tetragonal Ba2ZrSnO6 (space group P4/mmm)
functional: rigid-ion Morse (force field)
V/N: 14 Å³ per atom

monoclinic In6PAs5 (space group Pm), +4.5% shear strain between [001] and [100]
functional: GFN1-xTB (tight binding)
E_strain: 2.186 meV/atom
shear stress: 0.561 GPa